Calculated properties

- Mg2SnSiAs4 (I-4), -1% biaxial strain in the (100) plane: DFT (PBEsol) cell volume per atom 25 Å³/atom